Computed values

Q: What does RPBE give for an isolated Co adatom on Al(111) with 25% Ru in the top layer (remark: not checked against measurements; the adatom is metastable, as it's lower once it enters or rearranges the surface; functionals disagree on its spin; the added element's arrangement is assumed)?
A: The activation energy for adatom exchange with a surface atom is 0.139 eV.